Relaxed structures from a DFT study of the reaction O-H* + SiH3(NiPr2) → O-SiH3* + HNiPr2 (first ligand exchange) on hydroxylated β-Ga2O3(010), with 5.8 terminal OH and 5.8 bridging OH per nm²

They can include metastable forms, forms that only their symmetry keeps from distorting, and reference structures, such as a clean host or a free molecule. Many lattices were held, and may come from another functional. Learned potentials proposed many of the starting structures, and made any amorphous part.

A slab (6 C, 48 Ga, 49 H, 1 N, 88 O and 1 Si atoms), relaxed in r2SCAN+rVV10 with the first 64 atoms held:
193
Lattice="11.595 0 0 -2.9132 11.8541 0 0 0 30" pbc="T T F"
H 0.086 2.013 6
H 5.876 2.017 6.003
H 3.481 5.823 6.08
H 9.279 5.826 6.08
H 0.776 6.104 6.14
H 6.575 6.106 6.142
H 3.143 9.469 6.338
H 8.938 9.467 6.337
O 2.661 6.245 6.365
O 8.458 6.245 6.366
O -0.102 5.953 6.536
O 5.697 5.956 6.537
O 2.764 10.25 6.752
O 8.56 10.249 6.75
O -0.211 1.915 6.909
O 5.583 1.913 6.912
H -0.789 7.461 7.335
H 5.008 7.463 7.335
H 4.661 0.448 7.402
H 10.461 0.448 7.402
H -1.98 11.414 7.382
H 3.818 11.414 7.382
H 4.384 3.201 7.571
H 10.173 3.206 7.567
Ga 0.117 4.928 8.009
Ga 5.914 4.929 8.009
Ga 2.827 6.977 7.999
Ga 8.624 6.977 8
O 1.466 0.061 8.066
O 7.263 0.061 8.067
O -1.32 7.886 8.054
O 4.477 7.888 8.054
O 1.3 11.826 8.139
O 7.098 11.827 8.137
O 1.547 3.789 8.156
O 7.344 3.789 8.156
O 4.306 3.982 8.152
O 10.102 3.982 8.155
O 1.374 8.075 8.207
O 7.172 8.075 8.207
Ga 1.709 9.922 8.244
Ga 7.506 9.922 8.243
Ga 1.116 1.959 8.26
Ga 6.912 1.959 8.261
Ga 2.921 4.041 9.534
Ga 8.717 4.042 9.535
Ga 4.236 1.048 9.645
Ga 10.034 1.049 9.644
O 2.686 2.036 9.598
O 8.483 2.036 9.598
O 0.06 5.902 9.586
O 5.857 5.903 9.587
O 2.857 5.961 9.554
O 8.654 5.961 9.555
Ga -0.029 7.827 9.558
Ga 5.768 7.827 9.558
O 0.17 9.835 9.603
O 5.967 9.835 9.604
Ga -1.381 10.825 9.586
Ga 4.416 10.825 9.586
O 2.834 9.941 9.747
O 8.632 9.941 9.747
O 0.026 1.931 9.768
O 5.823 1.93 9.769
O -1.294 7.889 11.046
O 4.502 7.89 11.046
O 1.545 3.849 11.138
O 7.344 3.846 11.138
O 4.15 3.969 11.054
O 9.949 3.97 11.054
Ga -0.036 4.838 11.076
Ga 5.762 4.834 11.071
Ga 2.897 7.001 11.083
Ga 8.695 7.003 11.082
O 1.327 8.015 11.145
O 7.124 8.015 11.146
O 4.276 0.049 11.196
O 10.075 0.047 11.195
Ga 1.327 1.87 11.227
Ga 7.126 1.869 11.228
Ga 1.553 9.992 11.22
Ga 7.352 9.99 11.222
O -1.402 11.814 11.165
O 4.396 11.814 11.164
Ga 2.983 4.042 12.576
Ga 8.786 4.036 12.576
O 0.049 5.906 12.58
O 5.847 5.904 12.572
O 2.819 5.962 12.611
O 8.614 5.957 12.604
Ga -0.127 7.823 12.578
Ga 5.666 7.822 12.579
Ga 4.353 1.067 12.745
Ga 10.154 1.058 12.747
O 2.77 2.058 12.671
O 8.573 2.053 12.673
O 0.096 9.804 12.664
O 5.894 9.803 12.666
Ga -1.475 10.818 12.73
Ga 4.321 10.815 12.726
O 0.172 1.929 12.757
O 5.972 1.93 12.759
O 2.71 9.934 12.759
O 8.509 9.936 12.762
O 4.297 3.991 14.014
O 10.099 4.003 14.019
O -1.416 7.852 14.037
O 4.386 7.854 14.044
Ga 0.088 4.902 14.109
Ga 5.885 4.882 14.087
O 1.645 3.917 14.184
O 7.448 3.902 14.178
Ga 2.802 6.958 14.168
Ga 8.596 6.952 14.155
O 1.24 7.944 14.183
O 7.043 7.948 14.179
Ga 1.444 9.961 14.249
O 4.262 0.038 14.273
O 10.066 0.03 14.279
Ga 1.412 1.904 14.276
Ga 7.212 1.893 14.28
Ga 7.246 9.955 14.253
O -1.439 11.831 14.29
O 4.364 11.824 14.285
Ga 3.221 4.004 15.542
Ga 9.017 3.998 15.539
O 5.934 5.938 15.607
O 0.11 5.955 15.647
Ga -0.303 7.85 15.557
Ga 5.509 7.839 15.558
O 0.043 9.698 15.615
O 5.849 9.692 15.63
O 0.027 1.98 15.667
O 5.829 1.967 15.682
O 2.777 2.173 15.663
O 8.582 2.167 15.669
O 2.86 5.889 15.711
O 8.659 5.887 15.703
Ga 4.209 1.03 15.845
Ga 10.016 1.027 15.847
O 2.735 9.897 15.757
O 8.538 9.883 15.778
Ga -1.406 10.805 15.841
Ga 4.39 10.791 15.835
H -0.037 2.761 16.251
H 5.752 2.757 16.253
H 5.469 5.462 16.338
H -0.35 5.456 16.368
H 3.412 6.406 16.394
H 9.197 6.411 16.38
H 2.198 10.285 16.487
H 8.001 10.313 16.491
O 4.562 4.036 16.89
O 10.353 4.051 16.897
O 4.433 7.443 17.008
O -1.407 7.524 17.034
O 4.411 0.006 17.326
O 7.345 11.852 17.322
H -1.868 8.306 17.357
O 4.58 11.594 17.446
O -1.248 11.518 17.494
H 6.723 0.282 17.658
H 1.929 7.988 17.722
H 0.61 11.725 17.71
H 6.463 11.703 17.71
H 0.834 0.07 17.777
H 10.052 4.032 17.81
H 4.258 4.121 17.798
H 4.269 8.033 17.774
H 6.09 9.348 18.199
H 0.695 9.125 18.305
C 1.523 8.48 18.612
H 2.868 10.135 18.636
H 3 6.056 19.174
H 1.103 7.71 19.269
C 6.231 9.127 19.26
C 2.577 9.324 19.315
H 6.547 8.083 19.361
N 3.822 8.554 19.57
H 7.043 9.762 19.628
H 4.654 10.431 19.82
C 4.953 9.402 20.047
Si 3.726 6.914 20.142
H 5.106 6.396 20.277
H 1.08 10.524 20.305
C 1.983 9.964 20.568
H 2.68 10.662 21.036
H 1.71 9.201 21.305
H 3.045 6.754 21.46
C 5.21 9.292 21.55
H 5.616 8.308 21.81
H 5.947 10.036 21.866
H 4.298 9.446 22.131

A slab (6 C, 48 Ga, 49 H, 1 N, 88 O and 1 Si atoms), relaxed in r2SCAN+rVV10 with the first 64 atoms held:
193
Lattice="11.595 0 0 -2.9132 11.8541 0 0 0 30" pbc="T T F"
H 0.086 2.013 6
H 5.876 2.017 6.003
H 3.481 5.823 6.08
H 9.279 5.826 6.08
H 0.776 6.104 6.14
H 6.575 6.106 6.142
H 3.143 9.469 6.338
H 8.938 9.467 6.337
O 2.661 6.245 6.365
O 8.458 6.245 6.366
O -0.102 5.953 6.536
O 5.697 5.956 6.537
O 2.764 10.25 6.752
O 8.56 10.249 6.75
O -0.211 1.915 6.909
O 5.583 1.913 6.912
H -0.789 7.461 7.335
H 5.008 7.463 7.335
H 4.661 0.448 7.402
H 10.461 0.448 7.402
H -1.98 11.414 7.382
H 3.818 11.414 7.382
H 4.384 3.201 7.571
H 10.173 3.206 7.567
Ga 0.117 4.928 8.009
Ga 5.914 4.929 8.009
Ga 2.827 6.977 7.999
Ga 8.624 6.977 8
O 1.466 0.061 8.066
O 7.263 0.061 8.067
O -1.32 7.886 8.054
O 4.477 7.888 8.054
O 1.3 11.826 8.139
O 7.098 11.827 8.137
O 1.547 3.789 8.156
O 7.344 3.789 8.156
O 4.306 3.982 8.152
O 10.102 3.982 8.155
O 1.374 8.075 8.207
O 7.172 8.075 8.207
Ga 1.709 9.922 8.244
Ga 7.506 9.922 8.243
Ga 1.116 1.959 8.26
Ga 6.912 1.959 8.261
Ga 2.921 4.041 9.534
Ga 8.717 4.042 9.535
Ga 4.236 1.048 9.645
Ga 10.034 1.049 9.644
O 2.686 2.036 9.598
O 8.483 2.036 9.598
O 0.06 5.902 9.586
O 5.857 5.903 9.587
O 2.857 5.961 9.554
O 8.654 5.961 9.555
Ga -0.029 7.827 9.558
Ga 5.768 7.827 9.558
O 0.17 9.835 9.603
O 5.967 9.835 9.604
Ga -1.381 10.825 9.586
Ga 4.416 10.825 9.586
O 2.834 9.941 9.747
O 8.632 9.941 9.747
O 0.026 1.931 9.768
O 5.823 1.93 9.769
O -1.295 7.891 11.044
O 4.502 7.887 11.047
O 1.545 3.847 11.14
O 7.342 3.848 11.139
O 4.151 3.971 11.055
O 9.947 3.969 11.051
Ga -0.037 4.836 11.075
Ga 5.762 4.838 11.077
Ga 2.896 7 11.081
Ga 8.695 7.005 11.08
O 1.327 8.016 11.145
O 7.123 8.014 11.146
O 4.276 0.049 11.197
O 10.075 0.047 11.194
Ga 1.328 1.87 11.23
Ga 7.124 1.869 11.228
Ga 1.554 9.992 11.221
Ga 7.351 9.99 11.222
O -1.403 11.814 11.165
O 4.396 11.813 11.165
Ga 2.986 4.037 12.578
Ga 8.782 4.04 12.574
O 0.05 5.907 12.575
O 5.846 5.904 12.584
O 2.816 5.957 12.607
O 8.612 5.96 12.602
Ga -0.129 7.824 12.576
Ga 5.666 7.821 12.578
Ga 4.353 1.062 12.75
Ga 10.151 1.063 12.742
O 2.772 2.058 12.677
O 8.569 2.055 12.671
O 0.096 9.805 12.665
O 5.894 9.8 12.665
Ga -1.477 10.816 12.729
Ga 4.324 10.816 12.729
O 0.172 1.929 12.76
O 5.969 1.93 12.758
O 2.711 9.936 12.761
O 8.509 9.929 12.761
O 4.293 4.004 14.025
O 10.098 3.999 14.003
O -1.421 7.857 14.033
O 4.382 7.852 14.04
Ga 0.085 4.902 14.103
Ga 5.884 4.893 14.108
O 1.641 3.911 14.192
O 7.446 3.912 14.186
Ga 2.797 6.956 14.157
Ga 8.596 6.951 14.156
O 1.24 7.946 14.174
O 7.038 7.942 14.187
O 4.269 0.031 14.281
O 10.066 0.025 14.266
Ga 1.404 1.9 14.289
Ga 7.212 1.901 14.277
Ga 1.447 9.955 14.251
Ga 7.249 9.952 14.256
O -1.438 11.828 14.289
O 4.361 11.829 14.289
Ga 3.206 4 15.544
Ga 9.033 3.996 15.54
Ga -0.305 7.843 15.55
O 5.908 5.945 15.646
O 0.113 5.959 15.633
Ga 5.499 7.844 15.556
O 0.05 9.691 15.622
O 5.845 9.694 15.62
O 0.03 1.965 15.696
O 5.822 1.988 15.663
O 2.781 2.165 15.669
O 8.587 2.162 15.659
O 2.857 5.896 15.707
O 8.653 5.888 15.704
Ga 4.218 1.03 15.849
Ga 10.016 1.014 15.834
O 2.743 9.873 15.77
O 8.541 9.894 15.785
Ga -1.398 10.804 15.84
Ga 4.392 10.8 15.838
H -0.108 2.793 16.216
H 5.753 2.776 16.236
H -0.353 5.425 16.339
H 5.441 5.452 16.367
H 3.399 6.41 16.386
H 9.197 6.405 16.38
H 2.204 10.295 16.483
H 7.999 10.334 16.492
O 10.405 4.067 16.834
O 4.536 4.052 16.904
O -1.394 7.524 17.037
O 4.428 7.516 17.051
O 4.469 0 17.324
O 7.288 11.803 17.293
H -1.847 8.307 17.367
H 3.994 8.301 17.403
O 4.508 11.546 17.481
O -1.196 11.555 17.47
H 0.941 0.213 17.73
H 6.408 11.643 17.681
H 0.676 11.693 17.715
H 6.549 0.015 17.753
H 4.232 4.018 17.816
H 10.143 4.016 17.792
H 7.589 4.022 17.854
H 6.76 2.51 18.253
H 9.079 2.057 18.378
C 7.393 3.302 18.658
H -0.675 6.057 19.103
H -0.259 1.666 19.234
C 8.669 2.666 19.194
H 0.788 3.841 19.304
H 6.829 3.828 19.435
H 8.553 5.39 19.437
N 9.731 3.671 19.497
Si -0.294 3 19.874
H 7.71 0.896 19.962
C 9.321 4.963 20.096
C -1.101 5.935 20.1
C 8.354 1.698 20.334
H -1.444 6.917 20.435
H 9.267 1.229 20.716
H -0.315 5.614 20.793
H 7.849 2.187 21.169
H -0.024 2.854 21.331
H 7.8 4.27 21.505
C 8.732 4.835 21.5
H 8.522 5.827 21.911
H 9.438 4.333 22.17

A slab (6 C, 48 Ga, 49 H, 1 N, 88 O and 1 Si atoms), relaxed in r2SCAN+rVV10 with the first 64 atoms held:
193
Lattice="11.595 0 0 -2.9132 11.8541 0 0 0 30" pbc="T T F"
H 0.086 2.013 6
H 5.876 2.017 6.003
H 3.481 5.823 6.08
H 9.279 5.826 6.08
H 0.776 6.104 6.14
H 6.575 6.106 6.142
H 3.143 9.469 6.338
H 8.938 9.467 6.337
O 2.661 6.245 6.365
O 8.458 6.245 6.366
O -0.102 5.953 6.536
O 5.697 5.956 6.537
O 2.764 10.25 6.752
O 8.56 10.249 6.75
O -0.211 1.915 6.909
O 5.583 1.913 6.912
H -0.789 7.461 7.335
H 5.008 7.463 7.335
H 4.661 0.448 7.402
H 10.461 0.448 7.402
H -1.98 11.414 7.382
H 3.818 11.414 7.382
H 4.384 3.201 7.571
H 10.173 3.206 7.567
Ga 0.117 4.928 8.009
Ga 5.914 4.929 8.009
Ga 2.827 6.977 7.999
Ga 8.624 6.977 8
O 1.466 0.061 8.066
O 7.263 0.061 8.067
O -1.32 7.886 8.054
O 4.477 7.888 8.054
O 1.3 11.826 8.139
O 7.098 11.827 8.137
O 1.547 3.789 8.156
O 7.344 3.789 8.156
O 4.306 3.982 8.152
O 10.102 3.982 8.155
O 1.374 8.075 8.207
O 7.172 8.075 8.207
Ga 1.709 9.922 8.244
Ga 7.506 9.922 8.243
Ga 1.116 1.959 8.26
Ga 6.912 1.959 8.261
Ga 2.921 4.041 9.534
Ga 8.717 4.042 9.535
Ga 4.236 1.048 9.645
Ga 10.034 1.049 9.644
O 2.686 2.036 9.598
O 8.483 2.036 9.598
O 0.06 5.902 9.586
O 5.857 5.903 9.587
O 2.857 5.961 9.554
O 8.654 5.961 9.555
Ga -0.029 7.827 9.558
Ga 5.768 7.827 9.558
O 0.17 9.835 9.603
O 5.967 9.835 9.604
Ga -1.381 10.825 9.586
Ga 4.416 10.825 9.586
O 2.834 9.941 9.747
O 8.632 9.941 9.747
O 0.026 1.931 9.768
O 5.823 1.93 9.769
O -1.295 7.892 11.044
O 4.502 7.887 11.048
O 1.545 3.849 11.14
O 7.342 3.848 11.139
O 4.151 3.971 11.056
O 9.948 3.967 11.052
Ga -0.037 4.836 11.075
Ga 5.762 4.838 11.077
Ga 2.897 7 11.082
Ga 8.695 7.005 11.079
O 1.327 8.015 11.144
O 7.123 8.014 11.146
O 4.276 0.05 11.197
O 10.074 0.047 11.195
Ga 1.327 1.871 11.229
Ga 7.124 1.87 11.228
Ga 1.553 9.993 11.22
Ga 7.351 9.991 11.221
O -1.402 11.815 11.165
O 4.396 11.814 11.165
Ga 2.985 4.039 12.579
Ga 8.782 4.039 12.573
O 0.049 5.905 12.577
O 5.846 5.903 12.584
O 2.816 5.959 12.609
O 8.613 5.959 12.601
Ga -0.127 7.823 12.574
Ga 5.667 7.821 12.58
Ga 4.352 1.065 12.747
Ga 10.152 1.063 12.744
O 2.771 2.059 12.675
O 8.568 2.055 12.673
O 0.097 9.804 12.662
O 5.894 9.801 12.665
Ga -1.476 10.816 12.728
Ga 4.323 10.815 12.727
O 0.171 1.931 12.759
O 5.969 1.932 12.759
O 2.712 9.933 12.759
O 8.509 9.931 12.761
O 4.292 4.003 14.027
O 10.093 3.999 14.007
O -1.417 7.859 14.031
O 4.384 7.85 14.045
Ga 0.082 4.898 14.104
Ga 5.882 4.892 14.108
O 1.642 3.913 14.192
O 7.443 3.91 14.187
Ga 2.799 6.956 14.161
Ga 8.599 6.955 14.15
O 1.242 7.945 14.176
O 7.04 7.942 14.182
Ga 1.448 9.959 14.249
O 4.269 0.034 14.276
O 10.064 0.028 14.27
Ga 1.405 1.901 14.285
Ga 7.209 1.898 14.279
Ga 7.248 9.954 14.253
O -1.438 11.829 14.286
O 4.36 11.826 14.288
Ga 3.208 3.998 15.549
Ga 9.02 3.996 15.54
Ga -0.297 7.848 15.546
O 5.91 5.943 15.644
O 0.111 5.958 15.633
Ga 5.506 7.842 15.559
O 0.05 9.698 15.614
O 5.849 9.693 15.618
O 0.03 1.969 15.686
O 5.825 1.975 15.674
O 2.781 2.165 15.668
O 8.579 2.162 15.667
O 2.859 5.895 15.713
O 8.655 5.891 15.698
Ga 4.215 1.025 15.849
Ga 10.017 1.022 15.839
O 2.739 9.876 15.769
O 8.541 9.889 15.78
Ga -1.4 10.805 15.838
Ga 4.391 10.792 15.834
H -0.1 2.792 16.213
H 5.759 2.758 16.255
H -0.351 5.437 16.345
H 5.45 5.453 16.37
H 3.399 6.407 16.393
H 9.193 6.404 16.375
H 2.204 10.303 16.484
H 8.002 10.325 16.489
O 10.386 4.046 16.835
O 4.54 4.047 16.907
O -1.379 7.545 17.038
O 4.445 7.513 17.06
O 1.538 11.837 17.314
O 7.31 11.828 17.307
H -1.833 8.336 17.351
H 4.037 8.298 17.44
O -1.223 11.547 17.475
O 4.549 11.509 17.483
H 0.889 0.167 17.732
H 0.659 11.684 17.71
H 6.422 11.663 17.678
H 6.638 0.079 17.759
H 4.23 4.019 17.818
H 10.184 3.99 17.799
H 8.528 2.306 18.394
H 1.081 3.201 18.543
H 8.059 4.8 18.726
H 9.221 6.143 18.661
H 0.642 5.576 18.762
H 10.802 1.87 19.212
C 8.617 5.522 19.33
C 8.705 2.073 19.449
Si 0.52 4.257 19.426
H 8.538 1.002 19.574
N 10.435 3.864 19.659
H 7.892 6.17 19.833
C 10.125 2.424 19.876
H 7.957 2.595 20.053
C 9.515 4.816 20.341
H -0.715 6.491 20.612
H 1.351 4.29 20.663
H 8.883 4.219 21.008
C -1.348 5.83 21.214
C 10.399 1.975 21.311
H 10.222 0.901 21.413
H -0.16 2.178 21.597
H 9.526 6.464 21.736
H 9.744 2.488 22.022
H -0.725 5.337 21.964

A slab (6 C, 48 Ga, 49 H, 1 N, 88 O and 1 Si atoms), relaxed in r2SCAN+rVV10 with the first 64 atoms held:
193
Lattice="11.595 0 0 -2.9132 11.8541 0 0 0 30" pbc="T T F"
H 0.086 2.013 6
H 5.876 2.017 6.003
H 3.481 5.823 6.08
H 9.279 5.826 6.08
H 0.776 6.104 6.14
H 6.575 6.106 6.142
H 3.143 9.469 6.338
H 8.938 9.467 6.337
O 2.661 6.245 6.366
O 8.458 6.245 6.366
O -0.102 5.953 6.536
O 5.697 5.956 6.538
O 8.56 10.249 6.75
O 2.764 10.25 6.752
O -0.211 1.915 6.909
O 5.583 1.913 6.912
H -0.789 7.461 7.334
H 5.008 7.463 7.335
H 4.661 0.448 7.402
H 10.461 0.448 7.402
H -1.98 11.414 7.382
H 3.818 11.414 7.382
H 4.384 3.201 7.571
H 10.173 3.206 7.567
Ga 0.117 4.928 8.009
Ga 5.914 4.929 8.009
Ga 2.827 6.977 7.999
Ga 8.624 6.977 8
O 1.466 0.061 8.066
O 7.262 0.062 8.067
O -1.32 7.886 8.054
O 4.476 7.888 8.054
O 1.3 11.826 8.138
O 7.098 11.827 8.137
O 1.547 3.789 8.156
O 7.344 3.789 8.156
O 4.306 3.982 8.152
O 10.102 3.982 8.155
O 1.374 8.075 8.206
O 7.172 8.075 8.206
Ga 1.709 9.922 8.244
Ga 7.506 9.922 8.244
Ga 1.116 1.959 8.26
Ga 6.912 1.959 8.261
Ga 2.921 4.041 9.534
Ga 8.717 4.042 9.535
Ga 4.236 1.048 9.644
Ga 10.034 1.049 9.644
O 2.686 2.036 9.598
O 8.483 2.036 9.598
O 0.06 5.902 9.586
O 5.857 5.903 9.587
O 2.857 5.961 9.554
O 8.654 5.961 9.554
Ga -0.03 7.827 9.558
Ga 5.768 7.827 9.558
O 0.17 9.834 9.603
O 5.967 9.835 9.604
Ga -1.381 10.825 9.586
Ga 4.416 10.825 9.586
O 2.834 9.941 9.747
O 8.632 9.941 9.747
O 0.026 1.931 9.768
O 5.823 1.93 9.769
O -1.295 7.893 11.046
O 4.502 7.887 11.048
O 1.545 3.847 11.14
O 7.342 3.847 11.139
O 4.151 3.97 11.056
O 9.948 3.968 11.051
Ga -0.036 4.836 11.074
Ga 5.761 4.838 11.077
Ga 2.896 7.001 11.082
Ga 8.695 7.005 11.079
O 1.327 8.015 11.146
O 7.124 8.015 11.146
O 4.278 0.05 11.197
O 10.075 0.048 11.197
Ga 1.327 1.869 11.23
Ga 7.124 1.868 11.23
Ga 1.554 9.993 11.221
Ga 7.351 9.991 11.222
O -1.401 11.813 11.166
O 4.396 11.813 11.166
Ga 2.986 4.037 12.579
Ga 8.783 4.038 12.572
O 0.05 5.908 12.574
O 5.846 5.903 12.583
O 2.818 5.957 12.607
O 8.614 5.96 12.601
Ga -0.128 7.825 12.576
Ga 5.668 7.821 12.58
Ga 4.354 1.064 12.749
Ga 10.151 1.061 12.749
O 2.772 2.057 12.677
O 8.569 2.054 12.675
O 0.098 9.805 12.665
O 5.895 9.8 12.666
Ga -1.476 10.815 12.73
Ga 4.324 10.815 12.73
O 0.173 1.927 12.76
O 5.97 1.931 12.762
O 2.712 9.933 12.762
O 8.509 9.93 12.762
O 4.295 4.002 14.025
O 10.096 4 14
O 4.383 7.85 14.044
O -1.414 7.858 14.038
Ga 0.085 4.898 14.098
Ga 5.885 4.891 14.106
O 1.644 3.912 14.19
O 7.446 3.91 14.19
Ga 2.799 6.955 14.158
Ga 8.6 6.957 14.15
O 1.244 7.946 14.178
O 7.038 7.94 14.184
O 4.271 0.034 14.279
O 10.064 0.026 14.275
Ga 1.403 1.898 14.29
Ga 7.213 1.897 14.282
Ga 1.451 9.959 14.253
Ga 7.248 9.953 14.256
O -1.436 11.826 14.29
O 4.36 11.826 14.29
Ga 3.208 3.997 15.543
Ga 9.028 3.994 15.536
O 5.907 5.94 15.645
O 0.115 5.954 15.629
Ga -0.291 7.844 15.551
Ga 5.503 7.842 15.558
O 0.052 9.693 15.62
O 5.847 9.691 15.621
O 0.029 1.97 15.684
O 5.826 1.977 15.677
O 2.78 2.165 15.671
O 8.584 2.161 15.667
O 2.858 5.895 15.711
O 8.66 5.893 15.699
Ga 10.019 1.018 15.849
O 2.742 9.881 15.775
O 8.541 9.88 15.779
Ga -1.401 10.799 15.841
Ga 4.395 10.799 15.842
Ga 4.215 1.026 15.851
H -0.111 2.799 16.203
H 5.766 2.758 16.26
H -0.363 5.42 16.324
H 5.431 5.447 16.359
H 3.401 6.404 16.389
H 9.207 6.404 16.37
H 2.204 10.307 16.488
H 8.002 10.317 16.489
O 10.411 4.047 16.814
O 4.532 4.053 16.909
O -1.357 7.527 17.058
O 4.448 7.51 17.065
O 1.53 11.842 17.319
O 7.327 11.818 17.309
H -1.796 8.319 17.389
H 4.032 8.297 17.433
O -1.232 11.533 17.481
O 4.56 11.531 17.484
H 0.649 11.686 17.709
H 6.449 11.674 17.708
H 0.863 0.117 17.752
H 6.649 0.099 17.762
H 7.799 3.785 17.833
H 4.217 4.022 17.818
H 10.193 4.022 17.783
H 0.698 4.615 18.233
H 6.797 5.178 18.289
H 9.078 5.901 18.533
C 7.516 4.445 18.661
H 8.754 1.888 19.099
C 0.741 4.454 19.312
C 8.707 5.176 19.27
H 7.002 3.819 19.4
H 0.894 3.386 19.496
N 9.847 4.254 19.528
H 1.611 4.991 19.702
H -0.66 6.008 19.711
C -0.522 4.96 20.007
Si 9.525 2.637 20.114
H 7.408 6.607 20.225
H 10.831 1.979 20.332
C 8.246 5.959 20.498
H 9.038 6.597 20.895
H 7.911 5.284 21.292
H 8.765 2.605 21.395
C -0.342 4.896 21.524
H -0.089 3.878 21.84
H 0.479 5.547 21.837
H -1.243 5.202 22.058

A slab (48 Ga, 34 H, 88 O and 1 Si atoms), relaxed in r2SCAN+rVV10 with the first 64 atoms held:
171
Lattice="11.595 0 0 -2.9132 11.8541 0 0 0 30" pbc="T T F"
H 0.086 2.013 6
H 5.876 2.017 6.003
H 3.481 5.823 6.08
H 9.279 5.826 6.08
H 0.776 6.104 6.14
H 6.575 6.106 6.142
H 3.143 9.469 6.338
H 8.938 9.467 6.337
O 2.661 6.245 6.365
O 8.458 6.245 6.366
O -0.102 5.953 6.536
O 5.697 5.956 6.537
O 2.764 10.25 6.752
O 8.56 10.249 6.75
O -0.211 1.915 6.909
O 5.583 1.913 6.912
H -0.789 7.461 7.335
H 5.008 7.463 7.335
H 4.661 0.448 7.402
H 10.461 0.448 7.402
H -1.98 11.414 7.382
H 3.818 11.414 7.382
H 4.384 3.201 7.571
H 10.173 3.206 7.567
Ga 0.117 4.928 8.009
Ga 5.914 4.929 8.009
Ga 2.827 6.977 7.999
Ga 8.624 6.977 8
O 1.466 0.061 8.066
O 7.263 0.061 8.067
O -1.32 7.886 8.054
O 4.477 7.888 8.054
O 1.3 11.826 8.139
O 7.098 11.827 8.137
O 1.547 3.789 8.156
O 7.344 3.789 8.156
O 4.306 3.982 8.152
O 10.102 3.982 8.155
O 1.374 8.075 8.207
O 7.172 8.075 8.207
Ga 1.709 9.922 8.244
Ga 7.506 9.922 8.243
Ga 1.116 1.959 8.26
Ga 6.912 1.959 8.261
Ga 2.921 4.041 9.534
Ga 8.717 4.042 9.535
Ga 4.236 1.048 9.645
Ga 10.034 1.049 9.644
O 2.686 2.036 9.598
O 8.483 2.036 9.598
O 0.06 5.902 9.586
O 5.857 5.903 9.587
O 2.857 5.961 9.554
O 8.654 5.961 9.555
Ga -0.029 7.827 9.558
Ga 5.768 7.827 9.558
O 0.17 9.835 9.603
O 5.967 9.835 9.604
Ga -1.381 10.825 9.586
Ga 4.416 10.825 9.586
O 2.834 9.941 9.747
O 8.632 9.941 9.747
O 0.026 1.931 9.768
O 5.823 1.93 9.769
O -1.294 7.89 11.046
O 1.547 3.85 11.142
O 7.341 3.851 11.139
O 4.152 3.974 11.058
O 9.948 3.971 11.055
Ga -0.035 4.837 11.077
Ga 5.762 4.846 11.087
Ga 2.897 7 11.079
Ga 8.697 7.003 11.08
O 4.505 7.885 11.051
O 1.325 8.011 11.142
O 7.125 8.011 11.147
O 4.277 0.048 11.194
O 10.074 0.048 11.196
Ga 1.326 1.873 11.23
Ga 7.124 1.874 11.225
Ga 1.549 9.989 11.215
Ga 7.352 9.99 11.221
O -1.403 11.816 11.164
O 4.395 11.818 11.159
Ga 2.992 4.041 12.586
Ga 8.782 4.044 12.577
O 0.049 5.901 12.583
O 5.845 5.899 12.604
O 2.822 5.963 12.608
O 8.615 5.962 12.605
Ga -0.13 7.82 12.579
Ga 5.673 7.816 12.583
Ga 4.35 1.065 12.741
Ga 10.156 1.066 12.744
O 2.771 2.058 12.671
O 8.57 2.057 12.667
O 0.093 9.807 12.657
O 5.9 9.797 12.661
O 2.71 9.925 12.749
Ga -1.479 10.819 12.728
Ga 4.323 10.803 12.709
O 0.177 1.932 12.764
O 5.963 1.939 12.761
O 8.509 9.931 12.761
O 4.296 3.982 14.032
O 10.093 3.998 14.021
O -1.421 7.86 14.036
O 4.389 7.872 14.049
Ga 0.087 4.891 14.109
Ga 5.875 4.885 14.139
Ga 2.799 6.987 14.141
O 1.647 3.906 14.204
O 7.445 3.91 14.18
Ga 8.596 6.955 14.158
O 7.038 7.945 14.193
O 1.228 7.95 14.163
Ga 1.435 9.961 14.236
O 4.277 0.036 14.267
O 10.079 0.034 14.271
Ga 1.431 1.897 14.286
Ga 7.215 1.895 14.253
Ga 7.248 9.961 14.254
O -1.43 11.827 14.289
O 4.384 11.818 14.255
Ga 9.003 3.997 15.538
Ga 3.214 4.01 15.57
O 0.099 5.954 15.635
Ga 5.508 7.843 15.561
Ga -0.307 7.851 15.554
O 0.049 9.697 15.616
O 5.851 9.704 15.632
O 0.05 1.965 15.689
O 2.83 2.159 15.656
O 8.585 2.158 15.65
O 2.833 5.922 15.671
O 5.876 5.94 15.671
O 8.644 5.89 15.705
O 2.738 9.869 15.731
Ga 4.258 1.019 15.846
Ga 10.027 1.029 15.839
O 5.906 1.958 15.771
O 8.539 9.892 15.773
Ga -1.401 10.805 15.844
Ga 4.378 10.785 15.803
H -0.029 2.756 16.259
H 5.358 5.449 16.377
H -0.355 5.461 16.362
H 3.327 6.387 16.39
H 9.179 6.408 16.386
H 6.474 1.564 16.472
H 2.198 10.225 16.475
H 7.998 10.302 16.492
O 10.341 4.04 16.888
O 4.307 4.317 17.043
O -1.385 7.514 17.039
O 4.426 7.65 17.06
O 1.524 11.836 17.325
O 4.393 11.848 17.288
O 7.295 11.839 17.31
H 4.737 3.528 17.386
H -1.772 8.293 17.451
O -1.229 11.536 17.483
H 0.636 11.701 17.709
H 6.423 11.705 17.716
H 0.875 0.125 17.768
H 10.05 4.033 17.804
H 3.583 11.692 17.799
Si 4.371 8.31 18.548
H 3.266 9.305 18.646
H 5.642 9.015 18.866
H 4.134 7.256 19.565
